DFT results

At the PW91 level, orthorhombic CN2Zr3(010) surface in Immm (thickness t = 9.3 Å) shows a DOS within ~0.2 eV of E_F of 0.245 states/eV per atom.